DFT results

We ran r2SCAN on Ho3 Li4 Nd1 Se8 (space group R-3m, rhombohedral) and found that its effective mass of electrons in the (001) plane is 0.45 m_e and its electron effective mass along c is 0.61 m_e.

We ran r2SCAN+rVV10 on Rb1 Tb1 Te2 (space group R-3m, rhombohedral) and found that its minimum terbium–tellurium bond distance d_min is 3.11 Å and its minimum rubidium–tellurium bond distance d_min is 3.61 Å.

When F6 Rh1 Sr1 (space group R-3, rhombohedral) is calculated with r2SCAN, the shear modulus μ is 28.3 GPa, the Young's modulus is 71.9 GPa, the Poisson's ratio is 0.27, the theoretical density is 4.96 g/cc, the hydrostatic bulk modulus is 51.8 GPa and the Ranganathan–Ostoja-Starzewski anisotropy index is 0.34.

We ran r2SCAN on In1 Mo1 Zr2 (space group P4/mmm, tetragonal) and found that its heat of formation is -0.28 eV per atom.

We ran r2SCAN on Au1 Ga1 Y1 (space group C2/m, monoclinic) and found that its interband ε_2 at 3 eV is 8.9 and its interband ε_2 at 5 eV is 9.7.

In experiments on CeRu4Sn6 (I-42m), the Debye temperature is 250 K. When CeRu4Sn6 (space group I-42m) is calculated with r2SCAN, the Pugh's ductility index (B/G) is 1.88, the compressional wave velocity is 4.91 km/s, the speed of sound (transverse waves) is 2.74 km/s, the average sound velocity is 3.05 km/s, the Debye characteristic temperature is 328 K and the minimum phonon thermal conductivity is 0.76 W/(m·K).

We ran r2SCAN on Mn2Ga2Ge (space group C2/m) and found that its Ga quadrupolar coupling constant C_Q (absolute value) is 32.9 MHz, its highest pure quadrupole resonance frequency of gallium is 16.5 MHz, its V_zz(Ge) is 15.7 ×10²¹ V/m², its Ge quadrupolar asymmetry parameter η_Q is 0.07, its Ge quadrupolar coupling constant C_Q (absolute value) is 74.5 MHz and its highest pure quadrupole resonance frequency of germanium is 12.4 MHz.

When Al3 Nb12 W1 (space group Pmmm, orthorhombic) is calculated with r2SCAN, the absorption cross section per particle volume (C_abs/V) for a small sphere immersed in water, 400 to 700 nm is 12 μm²/μm³ and the absorption cross section per particle volume (C_abs/V) for a small sphere immersed in water, 700 to 1350 nm is 3.4 μm²/μm³.